Computed values

[LDA] ordered ZnTe₀.₅Se₀.₅ [P4̄m2]: excess enthalpy over a mechanical mixture of F4̄3m ZnSe and F4̄3m ZnTe = 24.55 meV atom⁻¹